Simulation summary

tetragonal Cs2PdAuCl5 (space group P4/mmm, #123)
functional: a calculation of effective masses (r2SCAN on HSE06's structure, without spin-orbit coupling)
larger m*_DOS of the two carrier types (r2SCAN): 3.38 m_0